Computed values

r2SCAN+D4 predicts that BiSbS3 in Pnma has a formation energy of -0.38 eV/atom. r2SCAN+rVV10 predicts that monoclinic InZr$_2$Se$_4$ in P2/m has a volume of 27.9 Å³/atom. r2SCAN meta-GGA predicts that trigonal Na$_7$Cr$_4$O$_8$ in P$\bar{3}$m1 has a largest atomic moment of 2.44 μB, a magnetisation of 0.00 T, a size of the spin polarisation at Fermi level of 0.00 % and a lead of parallel spins over the best other order of -15 meV per magnetic atom. r2SCAN meta-GGA predicts that the (331) surface of Fe3Rh in Fm-3m has a work function of 4.38 eV. r2SCAN meta-GGA predicts that orthorhombic tantalum dioxide (TaO$_2$) in Pca2$_1$ (spin-paired calculation) has a density of 11.35 g/cm³, a cohesive energy of 7.24 eV/atom and a states at Fermi level of 0.453 per eV per atom. Experimentally, TaO2 (tetragonal, P42/mnm) has a density of 10 g/cm³ (298 K). HSE06, on the structure from r2SCAN, of the electrons alone, at long wavelengths gives CsAsP2O7 in C2 a birefringence in HSE06 of 0.131 and a refractive index in HSE06 of 1.581. r2SCAN meta-GGA predicts that MAX-phase Ti$_2$GaN has a bulk modulus of 172 GPa. In experiments on it, the bulk modulus is 189 GPa (anvil cell compression). r2SCAN+U predicts that LiFe2AlRh2O8 in P43212 has a formation energy of -1.82 eV/atom.